Computed values

| crystal | case | theory | remark | quadrupole coupling C_Q of ¹⁷O [MHz] | field-gradient asymmetry η |
|---|---|---|---|---|---|
| low-density amorphous InGaZnO4 (5.24 g/cm³) | O atom (bonded to 2 In, 1 Ga and 1 Zn; 2.67 Å from the defect) at an O vacancy holding one H (charge -1; as H on metal; the missing O was bonded to 1 In, 1 Ga and 1 Zn; nearest metals Ga at 1.8 Å, Zn at 2.1 Å, In at 2.3 Å, Zn at 2.9 Å and Zn at 3.2 Å) | r2SCAN | such values missed their lab check; a learned potential made the glass; it may ionize in a larger cell; metals trap two of the electrons, and in HSE06 such forms are almost never as stable as charge +1 | 4.02 | 0.58 |